Calculated properties

SiH<sub>2</sub>I<sub>2</sub>* → SiHI<sub>2</sub>* + H* on TaSi<sub>2</sub>(10-12), Si-terminated, 7.9 CH<sub>3</sub>O nm⁻² precoverage, in-plane cell area 1.53 nm² / rev-vdW-DF2 (remark: this method missed its lab check on clean surfaces' barriers; the layer has a lower arrangement that the search missed; the surface itself rearranges; counts from the reactant's rearranged layer; the top may be too high, as its layer is in a higher form than the reactant's; the search may have missed a lower arrangement of the layer; may include a further rebuilding of the surface; it binds differently on the clean surface; the clean surface's value is doubtful) / coverage-induced shift of the transition-state energy from its clean-surface value, both relative to the gas phase: 2.23 eV
H<sub>3</sub>O⁺-mediated Si–Ge bond hydrolysis in SiH(OH)<sub>2</sub>–GeH<sub>3</sub> (SiGe cluster model) in aqueous solution, direct mechanism with no adduct intermediate, 3 additional explicit waters, etchant concentration 1 mol/L / PBE0-D3(BJ)/SMD//B3LYP-D4 (remark: this method missed its lab check; the change with temperature is unreliable; probably too high, as the hydronium must stay beside the bond; ωB97M-V's barriers for Ge and SiGe are far above those from measured etch rates) / log10 of the Eyring rate constant per bond (s⁻¹) at 80 °C and 1 M etchant: -6.7 / log10 of the Eyring rate constant per bond (s⁻¹) at 160 °C and 1 M etchant: -4.9
reaction cyclo[CH<sub>2</sub>CH<sub>2</sub>CH<sub>2</sub>CH<sub>2</sub>CHCH]* → cyclo[CH<sub>2</sub>CH<sub>2</sub>CH<sub>2</sub>CHCHCH]* + H* on Si-terminated hexagonal MoSi<sub>2</sub>(10-11) / rev-vdW-DF2 (remark: not checked against measurements) / reaction energy with each species adsorbed separately: 0.53 eV
SiO<sub>2</sub>(101) (α-cristobalite, 4.9 single silanols/nm²), reaction O-SiH3* + H2Se → O-SiH2(SeH)* + H2 (co-reactant's ligand exchange; following O-H* + SiH3(NiPr2) → O-SiH3* + HNiPr2; the grafted Si is bonded to one O of the surface), in-plane supercell area of 1.63 nm² / r2SCAN+rVV10 / zero-point energy correction to the activation barrier from the adsorbed state: 0.02 eV / zero-point energy correction to the transition-state energy relative to the separated reactants: 0.06 eV / ZPE contribution to the adsorption energy of the intact reactant: 0.04 eV / zero-point contribution to the reaction energy, with reactants and products each at infinite separation: -0.08 eV
alpha-Al2O3 (R-3c), interstitial Au, charge 0, spin 1/2, about C1 symmetry, nucleus: Al with 5 O at 1.79 to 1.95 Å, 2.28 Å from the atom with the most spin / HSE06 (remark: this charge is never the stable one) / ²⁷Al quadrupolar coupling constant: -9.20 MHz / η: 0.21 / Voronoi spin population of the atom: 0.059 electrons / local s-channel spin population (PAW-sphere projection): 0.015 electrons / local p-channel spin population (PAW-sphere projection): 0.017 electrons / d contribution to the site's PAW-sphere spin magnetisation: 0.006 electrons
gas-phase TS for protolytic formation of SiH<sub>3</sub>CH<sub>3</sub> from SiH<sub>2</sub>(CH<sub>3</sub>)<sub>2</sub> and H<sub>2</sub> with release of CH<sub>4</sub>, S = 0 pathway / ωB97X-D3(BJ) / d(Si–C) of the breaking bond: 2.18 Å / Mayer bond order (MBO) of the Si–C bond being broken: 0.56 / H–H distance of the bond being broken: 1.14 Å / Mayer bond order of the scissile H–H bond: 0.34 / length of the forming Si–H bond: 1.74 Å / forming-bond Si-H Mayer BO: 0.45
alpha-quartz GeO2 (P3121), N on O's site, net spin 1 μB at charge +2 and 2 μB at charge +1, in a metastable form at charge +1 / HISS (remark: it has rearranged away from the named sites; the same atoms are lower as another defect; a lower electronic state was found; such values missed their lab check) / reorganisation energy λ for q = +2, starting at the q = +1 equilibrium geometry: 2.05 eV / S (q = +2, from the q = +1 geometry): 87 / effective phonon energy ħΩ in charge state +2, along the +2/+1 configuration coordinate: 21 meV / reorganisation energy λ for q = +1, starting at the q = +2 equilibrium geometry: 2.34 eV / S (q = +1, from the q = +2 geometry): 140 / effective phonon energy ħΩ in charge state +1, along the +2/+1 configuration coordinate: 15 meV
(110) surface of molybdenum, initially bare, with 1.2 chlorine atoms added per square nanometer, recoil ejection of MoCl from the surface, outward-normal kick to the whole MoCl group incl. shared ligands, 10 Mo-Mo and 2 Cl-Mo bonds to the surface, Mo 1.92 Å below the highest atom, 0.84 nm² cell, 0 K, single trajectory at 9.083 eV recoil / r2SCAN molecular dynamics / E<sub>k</sub> of MoCl normal to the surface (t = 15.28 fs): 7.99 eV / E<sub>k</sub> of MoCl normal to the surface (t = 31.53 fs): 6.38 eV / E<sub>k</sub> of MoCl normal to the surface (t = 46.52 fs): 5.06 eV / E<sub>k</sub> of MoCl normal to the surface (t = 66.53 fs): 3.87 eV / E<sub>k</sub> of MoCl normal to the surface (t = 90.99 fs): 2.68 eV / E<sub>k</sub> of MoCl normal to the surface (t = 116.7 fs): 1.75 eV
gaseous Si(OMe)3(dmp), name: (3-dimethylaminopropyl)trimethoxysilane / binary-encounter-Bethe (BEB) theory on G0W0 levels//ωB97X-D3(BJ) (remark: not checked against measurements) / total ionisation cross section σ<sub>ion</sub> for 10 eV electrons: 0.265 Å² / total ionisation cross section σ<sub>ion</sub> for 12 eV electrons: 1.16 Å² / total ionisation cross section σ<sub>ion</sub> for 15 eV electrons: 4.30 Å² / total ionisation cross section σ<sub>ion</sub> for 20 eV electrons: 11.8 Å² / total ionisation cross section σ<sub>ion</sub> for 30 eV electrons: 23.1 Å² / total ionisation cross section σ<sub>ion</sub> for 50 eV electrons: 32.7 Å²
bixbyite In<sub>2</sub>O<sub>3</sub> (Ia-3), N-on-O substitution paired with a N-on-O substitution (NO–NO), charge +3, C2 symmetry, atom: one of the defect's two N, with 1 N and 2 In as neighbours / r2SCAN / single-atom spring constant k<sub>max</sub> along the stiffest direction with all other atoms clamped: 86.5 eV/Å² / self-force constant along the middle principal axis with the rest of the lattice frozen: 5.83 eV/Å² / self-force constant along the softest principal axis with the rest of the lattice frozen: 3.01 eV/Å²
Co deposition on an Co(0001) substrate by thermal ALD with sequential exposures to CoH(PF<sub>3</sub>)<sub>4</sub> and then HCHO, doses: 10 Pa for 2 s then 100 Pa for 10 s, with 5 s purges / a mean-field microkinetic model on r2SCAN+rVV10//rev-vdW-DF2 (worse than guessing on published processes) (remark: this model missed its lab check; saturation is unsure, as dense layers rebuild the surface; no growth of Co, with solid C favoured; that may be false, as this functional puts deposition too far uphill) / net Co GPC at 100 °C: 0.00 atoms/nm² / net Co GPC at 200 °C: 0.00 atoms/nm² / net Co GPC at 300 °C: 0.00 atoms/nm² / net Co GPC at 400 °C: 0.00 atoms/nm²
amorphous InGaO_x (In/Ga = 1/5), O atom (bonded to 3 Ga; 2.96 Å from the defect) at an O vacancy holding one H (charge -1; as H on metal; the missing O was bonded to 1 In and 2 Ga; nearest metals Ga at 1.7 Å, In at 1.9 Å, Ga at 2.1 Å, Ga at 3.1 Å and Ga at 3.6 Å) / r2SCAN (remark: such values missed their lab check; a learned potential made the glass; metals trap two of the electrons, and in HSE06 such forms are almost never as stable as charge +1) / C_Q(¹⁷O): 4.87 MHz / quadrupole asymmetry parameter η: 0.44
gas-phase reaction HfCl4 + Si(OH)3(Si(OH)3) → Hf(Si(OH)3)Cl3 + SiCl(OH)3, second reactant: a molecular model of an oxygen vacancy, which is an Si-Si bond; surface modeled: silica / PW6B95-D3(BJ)//ωB97X-D3(BJ) (remark: not checked against measurements; the saddle lies below the separated products; another of the model's groups binds in the highest saddle, which may lie too low; a lower saddle may exist) / enthalpy of activation at 298 K (singlet pathway, from separated reactants): 42.9 kJ mol⁻¹
Al<sub>2</sub>O<sub>3</sub>/GaN(0001), Al atom (bonded to 1 H at 1.67 Å and 4 O at 1.82 to 1.93 Å; bonded to the added H; 2.0 Å into the amorphous Al2O3 from the interface at the Ga face (0001) of GaN) at an O vacancy with added 2 H (charge 0; 0.7 Å into the amorphous Al2O3 from the interface at the Ga face (0001) of GaN) in a stack / HSE06 ΔSCF (remark: atoms' shifts narrowly missed their lab check; one small model of the interface; the glass has partly ordered; the frozen core made Al's shifts 12% off in test molecules) / Al 2p BE shift vs. the same atom without the defect: -0.13 eV
hydroxylated m-HfO<sub>2</sub>(-111) slab with 2.3 singly coordinated and 2.3 bridge-bonded OH groups per nm² of surface, C atom (in C6H14O3V; bonded to 3 H and C; one of 4 alike) of the adsorbed product of the step O-H* + VO(OiPr)3 → O-VO(OiPr)2* + iPrOH, adsorbate coverage of 0.76 per nm² / r2SCAN on r2SCAN+rVV10 geometries (remark: the product may have lower forms) / ground-state q<sub>Bader</sub>(C): 0.07 e / q<sub>Bader</sub>(C) with the core hole (hole charge included): -1.10 e / Bader electron gain ΔN of the adsorbate in response to core ionization (overestimates the transferred charge): 0.15 / highest minus lowest initial-state C 1s core-level shift (CLS) among like atoms: 0.09 eV
reaction RhCp(CO)2* → Rh(CO)2* + (Cp)* on Rh(211) precovered with 11.2 H per nm², in-plane cell area 1.78 nm² / rev-vdW-DF2 (remark: this method missed its lab check on clean surfaces' barriers; only an estimate, as no saddle converged; the clean surface's value is doubtful) / coverage-induced shift of the transition-state energy from its clean-surface value, both relative to the gas phase: 1.47 eV
V_O defect in the interface region of a-La<sub>2</sub>O<sub>3</sub> on a-SiO<sub>2</sub>, 3.3 Å from interface 2 in a-SiO<sub>2</sub>, coordinated by 2 Si / HSE06 (remark: one site in one model; a metastable level; a nearby site is lower; a lower state of another sort isn't counted; this method missed its lab check; includes rebonding) / vertical CTL (+2 → +1) referenced to the VBM of a-La<sub>2</sub>O<sub>3</sub>: 3.93 eV / structural relaxation energy after vertical charging, q = +2 to q = +1: 2.30 eV / configuration-coordinate difference ΔQ between the +2 and +1 charge states: 3.7 amu^½ Å
an N vacancy near the interface of HfO2 on GaN(0001), 3.5 Å into the GaN from interface 2, the N face, (000-1), of GaN against HfO2, at a site bonded to 4 Ga / TASK (remark: one site in one model; a metastable level in HSE06; the same calculation in HSE06 missed its lab check) / thermodynamic charge transition level ε(+3/+2) referenced to the GaN valence band maximum: 0.34 eV / thermodynamic charge transition level ε(+2/+1) referenced to the GaN valence band maximum: 0.15 eV / thermodynamic charge transition level ε(+1/0) referenced to the GaN valence band maximum: 2.77 eV / thermodynamic charge transition level ε(0/-1) referenced to the GaN valence band maximum: 2.54 eV
gas-phase dissociation Sc(NEtMe)2(OH) → Sc(NEtMe)2 + OH / r2SCAN-D4//ωB97X-D3(BJ) (remark: not checked against measurements) / dissociation energy at 0 K: 5.39 eV
a 6-atom Mn cluster on bare TiC(100), lowest form found, unreacted with the surface / RPBE (remark: the same calculation in r2SCAN+rVV10 missed its lab check) / E<sub>b</sub>/n relative to isolated adatoms (positive = attractive): 0.95 eV / energy cost of splitting off one atom as an isolated adatom: 1.06 eV / E<sub>b</sub> = (E<sub>slab</sub> + n E<sub>atom</sub> − E<sub>cluster</sub>/slab)/n: 2.48 eV / splitting energy into 4-atom + 2-atom adsorbed clusters: 1.32 eV / splitting energy into 3-atom + 3-atom adsorbed clusters: 1.76 eV
diffusion of the interstitial F in bulk CsCl-type NiAl / PBEsol (remark: not checked against measurements) / E<sub>m</sub>: 0.24 eV
the reaction Ir(hfac)(CO)2* → Ir(CO)2* + hfac* on Ir(111) precovered with 11.2 Al per nm², 1.61 nm² cell, hfac: hexafluoroacetylacetonate / RPBE//rev-vdW-DF2 (remark: the surface itself rearranges; it may split as it lands; the search may have missed a lower arrangement of the layer; the saddle is mainly another motion than the bond's breaking; further bonds break past the saddle) / E<sub>TS</sub> − E<sub>IS</sub>, with the adsorbed reactant as initial state: 0.29 eV
the reaction H2O* → OH* + H* on Si-terminated Mo3Si(110) precovered with 17.7 O per nm², 1.35 nm² cell / r2SCAN+rVV10//rev-vdW-DF2 (remark: the same calculation in rev-vdW-DF2 missed its lab check on clean surfaces' barriers; the surface itself rearranges; the layer rearranges into a lower form than its reference; the layer has a lower arrangement that the search missed; the barrier may be far too high, as the path may not begin at the reactant's lowest pose; counts from the reactant's rearranged layer; the top may be too high, as its layer is in a higher form than the reactant's; may include a further rebuilding of the surface; only an estimate, as no saddle converged) / E<sub>TS</sub> − E<sub>IS</sub>, with the adsorbed reactant as initial state: 2.92 eV
interstitial H in amorphous In-W oxide (In:W = 5:1), 18 sampled sites that can trap electrons, Fermi level at the conduction band minimum / DD-PBE0 (remark: a learned potential made the glass; not checked against measurements; single trapped electrons weren't searched, and may be lower in hybrids) / fraction of sites with thermodynamically stable charge state +1: 56 % / fraction of sites with thermodynamically stable charge state -1: 44 %